Within r2SCAN+rVV10, the (10-1) surface plane of monoclinic Ba2Se4Si (space group #11) is found to have an ionization potential of 4.33 eV. Within DFT-r2SCAN, the (010) surface of CsNdZnTe3 (space group Cmcm) (remark: 4f levels left out) is found to have an ionization potential of 3.12 eV. The (100) surface plane of defect chalcopyrite Al2HgSe4 was studied in r2SCAN+rVV10, where its ionization potential equals 6.21 eV. Within DFT-r2SCAN, the (001) surface plane of tetragonal K2O4Te (space group #139) is found to have an ionization potential of 4.10 eV. Within r2SCAN+rVV10, the (101) surface plane of orthorhombic BaCsI3 (space group #62) is found to have an ionization potential of 6.17 eV. Within r2SCAN+rVV10, the (011) surface plane of monoclinic Cs3HSe2 (space group #14) is found to have an ionization potential of 2.67 eV. The (11-20) surface plane of rhombohedral Mg4SSe3 (space group #160) was studied in DFT-r2SCAN, where its ionization potential equals 6.37 eV. Within r2SCAN+rVV10, the (100) surface of orthorhombic LaYO3 (space group Pnma) is found to have an ionization potential of 5.44 eV. The (001) surface plane of orthorhombic AgNbRb2Se4 (space group #70) was studied in r2SCAN+rVV10, where its ionization potential equals 4.75 eV. The (010) surface plane of monoclinic AsIn3S3 (space group #8) was studied in DFT-r2SCAN, where its ionization potential equals 5.89 eV. Within r2SCAN+U, the (201) surface plane of orthorhombic F6Mn2Sr (space group #62) is found to have an ionization potential of 5.35 eV. Within r2SCAN+U, the (131) surface plane of monoclinic Mg5O6V (space group #12) is found to have an ionization potential of 2.40 eV. The (0001) surface plane of trigonal Cs2S6Sb2Sn (space group #147) was studied in DFT-r2SCAN, where its ionization potential equals 3.46 eV. The (010) surface plane of orthorhombic O10Sr4Zr3 (space group #42) was studied in DFT-r2SCAN, where its ionization potential equals 4.67 eV. The (001) surface plane of monoclinic MnO6RbWY (space group #4) was studied in r2SCAN+U+rVV10, where its ionization potential equals 2.26 eV. The (130) surface plane of orthorhombic CaO4Sc2 (space group #63) was studied in DFT-r2SCAN, where its ionization potential equals 4.88 eV. Within DFT-r2SCAN, the (11-20) surface plane of rhombohedral Al2As2CaO7 (space group #167) is found to have an ionization potential of 6.68 eV. Within r2SCAN+rVV10, the (0001) surface plane of rhombohedral MgO3Zr (space group #148) is found to have an ionization potential of 6.12 eV. Within DFT-r2SCAN, the (10-10) surface of LiCaAlF6 (space group P-31c) is found to have an ionization potential of 8.90 eV. The (100) surface plane of tetragonal Ga2Se4Te (space group #87) was studied in DFT-r2SCAN, where its ionization potential equals 6.07 eV. Within r2SCAN+rVV10, the (101) surface plane of tetragonal BaCuO5Pr2 (space group #127) (remark: 4f levels left out) is found to have an ionization potential of 3.55 eV. The (110) surface plane of monoclinic K2Mg2O4Zn (space group #15) was studied in DFT-r2SCAN, where its ionization potential equals 3.41 eV. Within DFT-r2SCAN, the (10-1) surface plane of monoclinic IInS4Sb2 (space group #12) is found to have an ionization potential of 5.78 eV. The (001) surface plane of tetragonal HgMg2Se3 (space group #119) was studied in r2SCAN+rVV10, where its ionization potential equals 6.12 eV. Within DFT-r2SCAN, the (110) surface of SrGa2B2O7 (space group Cmcm) is found to have an ionization potential of 6.57 eV. The (001) surface of Cs2AgNbSe4 (space group Fddd) was studied in r2SCAN+rVV10, where its ionization potential equals 4.61 eV. The (001) surface plane of orthorhombic Cs2S4Zn3 (space group #72) was studied in DFT-r2SCAN, where its ionization potential equals 2.65 eV. The (021) surface plane of monoclinic As4Se4 (space group #14) was studied in r2SCAN+rVV10, where its ionization potential equals 5.40 eV. The (0001) surface plane of rhombohedral Mo2O3 (space group #167) was studied in r2SCAN+U, where its ionization potential equals 4.66 eV. Within DFT-r2SCAN, the (100) surface of LiVO3 (space group P-1) is found to have an ionization potential of 8.30 eV. Within DFT-r2SCAN, the (131) surface plane of monoclinic LuO6TaTi (space group #14) is found to have an ionization potential of 7.05 eV. Within r2SCAN+rVV10, the (001) surface plane of orthorhombic ClOV (space group #59) is found to have an ionization potential of 6.10 eV.